First-principles data

With r²SCAN+rVV10, we obtain for Zn-Sn co-doped wurtzite GaN with 25% Zn and 25% Sn on the cation sites (cell and ions relaxed to zero stress, one Ga24Zn12Sn12N48 SQS cell, single ferroelectric domain) (remark: the gap is narrow, which makes responses unsure) a frozen-ion piezoelectric stress coefficient e33 of -0.82 C/m², an internal-strain contribution to the piezoelectric constant e33 of 1.85 C/m² and an elastic constant C33 without internal-strain relaxation of 405 GPa.